Computed values

GGA-PBEsol gives PuCo2 in Fd-3m (remark: doubtful: the cell is unstable against strain in DFT) a bulk elastic modulus of 130 GPa.